Simulation summary

optB86b-vdW on r²SCAN geometries run on hexagonal vanadium nitride (P-6m2, hexagonal), Zn interstitial migration (remark: not checked against measurements) finished: migration barrier (in all three dimensions) = 2.35 eV, solution energy at the highest saddle (against bulk Zn) = 12.08 eV
DFT-HSE06 run on alpha-quartz silica, (Al_Si + H_i) complex, total magnetization (μB): 0 for q = 0, 1 for q = -1 (remark: one charge is never the lowest (negative U); one vibration describes it poorly; such values missed their lab check) finished: Huang Rhys factor (charge 0, from the geometry of charge -1) = 55, effective phonon energy (charge 0, along the 0/-1 configuration coordinate) = 105 meV, effective phonon energy (charge -1, along the 0/-1 configuration coordinate) = 36 meV
r²SCAN ΔSCF on r²SCAN+rVV10 geometries run on (001)-oriented monoclinic HfO2 after surface hydroxylation (7.6 × 10¹⁴ OH/cm² in bridging sites), surface Hf atom (bonded to 6 O, and to N of the adsorbate; 0.9 Å below the adsorbate-free surface's top heavy atom) beside the adsorbed product of the step O-H* + O-Hf(C5H5)(NMe2)2* → (O)2Hf(C5H5)(NMe2)* + HNMe2 (earlier: HfCp(NMe2)3 binds at O-H and loses NMe2 as HNMe2), surface concentration Γ = 0.95 nm⁻² (remark: its lab check passed, but had no case like this; its calibration, in a metal, may not carry over; the product may have lower forms; less sure for a transition metal in a compound) finished: core-level Hf 4f7/2 binding energy (from the vacuum level of the adsorbate-free surface, calibrated to one measured line) = 21.33 eV
rev-vdW-DF2//r²SCAN+rVV10 run on clean GaP(001)-(2×4), heterodimer-terminated, reaction AsH2C(CH3)3(g) → AsHC(CH3)3* + H* (dissociative adsorption; AsHC(CH3)3 goes to the Ga atom and H to the P atom) at the two atoms of one dimer (bare Ga and bare P), simulation cell of area 2.36 nm² (remark: not checked against measurements) finished: adsorption energy before reaction (negative if bound) = -0.76 eV, reaction energy (from the separated reactants to the product) = -1.02 eV
LAK on r²SCAN geometries run on amorphous In-Ga-Zn oxide (In:Ga:Zn = 10:1:1), O atom (bonded to 4 In; 3.00 Å from the defect) at interstitial H (charge -1; as a hydroxyl; nearest metals In at 2.7 Å, In at 2.8 Å, Zn at 2.9 Å, In at 3.2 Å and In at 3.3 Å) (remark: such values missed their lab check; a learned potential made the glass; it may ionize in a larger cell; metals trap two of the electrons, and in HSE06 such forms are almost never as stable as charge +1) finished: quadrupole coupling C_Q of ¹⁷O = 2.45 MHz
DFT-r2SCAN run on amorphous Ga-Zn oxide (Ga:Zn = 1:2), O atom (bonded to 1 Ga and 2 Zn; 2.95 Å from the defect) at an O vacancy (charge 0; the missing O was bonded to 1 Ga and 2 Zn; nearest metals Zn at 1.6 Å, Zn at 1.6 Å, Ga at 1.6 Å, Zn at 3.3 Å and Zn at 3.4 Å) (remark: such values missed their lab check; a learned potential made the glass; the sign means little, as η is near 1) finished: quadrupole coupling C_Q of ¹⁷O = 4.39 MHz, field-gradient asymmetry η = 0.98
LAK on r²SCAN geometries run on amorphous In-Ga-Zn oxide (In:Ga:Zn = 3:1:2), Zn atom (bonded to 4 O and 1 H; to 4 O without the defect; 1.70 Å from the defect) at an O vacancy holding two H (charge 0; as two H on metals; the missing O was bonded to 2 In, 1 Ga and 1 Zn; nearest metals In at 2.0 Å, In at 2.2 Å, Ga at 2.3 Å, Zn at 2.8 Å and Ga at 3.3 Å) (remark: such values missed their lab check; a learned potential made the glass; includes a lasting rearrangement of the glass) finished: quadrupole coupling C_Q of ⁶⁷Zn = -13.4 MHz
G0W0@r²SCAN + r²SCAN relaxation energies run on monoclinic YAl3N4 (Cm, monoclinic), point defect K_Al, ordered alloy, Wyckoff position 2a, coordinated by 4 N at an average distance of 1.95 Å (remark: an unsure finite-size correction; the host's gap may be too narrow; not converged with the cell's size; not checked against measurements) finished: transition level above valence band (+4/+3) = 1.13 eV
ωB97M-V//r²SCAN+rVV10 run on otherwise H-covered AlN(0001), reaction GaCl(g) + NH2* → NH(GaHCl)* (insertion in a surface bond) at a surface Al atom, H on three top atoms in four, a neighbouring Al bears H, 1.00 nm² cell (remark: not checked against measurements; the surface rearranged as it relaxed) finished: adsorption energy before reaction (negative if bound) = -2.17 eV
TASK run on interstitial H in the HfSiO4/Si(001) interface region, d = 3.7 Å into Si from interface 1, upper HfSiO4/Si(001) face, 2-fold Si coordination for q = +1, 1-fold for q = -1 (remark: one site in one model; a metastable level in HSE06; its depth differs with its charge; the same calculation in HSE06 missed its lab check) finished: transition level above valence band of Si (+1/0) = 0.52 eV
PBEsol on r²SCAN+rVV10 geometries run on freestanding Hf0.5Zr0.5O2 membrane with (101) faces and 8 cation layers, derived from the polar oIII polymorph (Pca2_1), P_s along c, interleaved Hf and Zr atomic layers, double-sided HF adsorption, 3 per side per 37 Å² cell (remark: not checked against measurements) finished: energy of the crystal that it was cut from relative to the bulk monoclinic (P21/c) phase = 55.2 meV per cation
DFT-r2SCAN run on tetragonal Ta4N5 (I4/m, tetragonal), F interstitial migration, on the way F takes a site of N and pushes that atom out, at the highest saddle for diffusion along [001], F next to 2 Ta and 2 N finished: Bader charge of F = -0.72 e, Bader volume of F = 8.3 Å³
HSE06 on r²SCAN+rVV10 geometries run on polar Pca2₁ HfO2 containing Gd on 6.25% of cation sites together with compensating O-site vacancies on 1.56% of O sites, (111) film, -3% biaxial strain, Hf30Gd2O63 SQS cell, homogeneous polarization switching via the tetragonal phase (remark: 4f levels left out) finished: calculated band gap (at the transition state) = 5.23 eV
HSE06 on r²SCAN geometries run on amorphous InGaZnO4, H atom (neighbours In at 1.74 Å (which has 4 O), In at 1.93 Å (4 O); nearest O at 2.26 and 2.33 Å) at an O vacancy holding one H (charge -1; as H on metal; the missing O was bonded to 3 In; nearest metals In at 1.7 Å, In at 1.8 Å, In at 2.2 Å, Zn at 3.1 Å and In at 3.2 Å) (remark: such values missed their lab check, which had only other elements; a learned potential made the glass; it may ionize in a larger cell; metals trap two of the electrons, and in HSE06 such forms are almost never as stable as charge +1) finished: quadrupole coupling C_Q of ²H = 0.082 MHz, field-gradient asymmetry η = 0.10
PW6B95-D3(BJ)//ωB97X-D3(BJ) run on protonolysis reaction GeCl4(g) + CH3C(O)OH(g) → GeCl3OC(CH3)(O)(g) + HCl(g) finished: reaction enthalpy at 298 K = 31.4 kJ/mol
r²SCAN+rVV10//rev-vdW-DF2 run on Sc(N(CH3)2)3 adsorbed on Al/Sc-terminated Al3Sc(111) precovered with 3.4 N(CH3)2 per nm², A = 2.03 nm² (remark: the same calculation in rev-vdW-DF2 missed its lab check on clean surfaces; the layer rearranges into a higher form than its reference, and a lower one may exist; an adsorbed state may be short-lived) finished: adsorption energy (negative if bound) = -1.42 eV, change in adsorption energy from the clean surface (positive if weaker) = 1.52 eV
DFT-r2SCAN run on amorphous In-Ga-Zn-O (In:Ga:Zn = 3:2:1), O atom (bonded to 3 In and 1 Ga; 3.56 Å from the defect) at an O vacancy holding two H (charge +2; as one H on metal and a hydroxyl; the missing O was bonded to 3 In and 1 Ga; nearest metals In at 2.1 Å, In at 2.2 Å, Ga at 2.4 Å, In at 2.4 Å and Ga at 3.7 Å) (remark: not checked against measurements; a learned potential made the glass; without the cell's charged background, about 0.2 eV higher per unit of positive charge; with the core hole its sign may differ) finished: initial-state O 1s binding-energy shift (relative to its element's mean in the defect-free film) = 0.45 eV, initial-state O 1s binding-energy shift (relative to the same atom without the defect) = 0.09 eV
rev-vdW-DF2 run on substitutional Sc impurity at a lattice site 1.8 Å beneath the (100) surface of Rh finished: height of Sc above the clean surface's top atoms = -1.77 Å, displacement of Sc from the lattice site = 0.06 Å, distance from Sc to the nearest Rh = 2.65 Å, Bader charge of Sc = 1.44 e, largest displacement of a host atom = 0.06 Å
DFT-r2SCAN run on amorphous In-Ga oxide (In:Ga = 3:1), In atom (bonded to 5 O; 3.11 Å from the defect) at an O vacancy (charge +2; the missing O was bonded to 3 In and 1 Ga; nearest metals Ga at 2.0 Å, In at 2.3 Å, In at 2.7 Å, In at 2.8 Å and In at 3.1 Å) (remark: not checked against measurements; a learned potential made the glass; without the cell's charged background, about 0.2 eV higher per unit of positive charge; with the core hole its sign may differ) finished: initial-state In 1s binding-energy shift (relative to its element's mean in the defect-free film) = 0.00 eV, initial-state In 1s binding-energy shift (relative to the same atom without the defect) = -0.10 eV
r²SCAN+rVV10 run on free-standing (101)-cut membrane of rutile-structured GeO2 (P42/mnm) comprising 6 cationic layers, 2×1 in-plane cell, uptake of 6 H2O per face per 46 Å² (remark: not checked against measurements) finished: mean bond length in cation layer 1 (counted from the surface, mean of both faces) = 1.885 Å, mean bond length in cation layer 2 (counted from the surface, mean of both faces) = 1.888 Å, mean bond length in cation layer 3 (counted from the surface, mean of both faces) = 1.887 Å
DFT-r2SCAN run on isolated Rh atom dissolved in low-density a-SiO2, defect charge +1, ensemble average over cells (remark: the glass is a bond-switching model) finished: Bader charge of Rh (at the start of migration) = 0.72 e, net spin moment (at the start of migration) = 2 μB, distance from Rh to its nearest atom (at the start of migration) = 2.33 Å, strain energy of the glass (at the start of migration) = 0.43 eV
r²SCAN on HSE06 geometries run on wurtzite gallium nitride, (B_Ga + Ga_i) complex, charge 0, spin 1/2, about Cs symmetry, nucleus: Ga with 4 N at 1.97 to 2.01 Å, 2.5 Å from the atom with the most spin (remark: the isotropic part lacks core polarization; in a test radical the isotropic part was over 25% off the all-electron value) finished: isotropic ⁶⁹Ga hyperfine coupling a = 40.1 MHz, axial ⁶⁹Ga hyperfine coupling b (A∥ = a + 2b) = 4.85 MHz
PBEsol ΔSCF on r²SCAN+rVV10 geometries run on bare Pt(111), C atom (bonded to 3 F and C; C-F 1.34 Å, C-C 1.53 Å) of intact adsorbed hexafluoroacetylacetone (enol), coverage 0.94 per nm² (remark: not checked against measurements) finished: core-level C 1s binding-energy shift (relative to C bonded to 3 F and C in gaseous Hhfac, 1.34, 1.34, 1.34 and 1.52 Å from its heavy neighbours, after adding the adsorbate-free surface's work function) = -1.90 eV
DFT-r2SCAN run on Pca2_1 ZrO2 with 12.5 cat.% Al clustered on adjacent cation sites and compensating V_O on 3.12% of O sites, cell and ions relaxed to zero stress, Zr28Al4O62 cell, single-domain state, 1 along the long axis, 3 along P measured from the fluorite phase (remark: not checked against measurements) finished: piezoelectric constant d33,f of a clamped film (along c) = -8.97 pm/V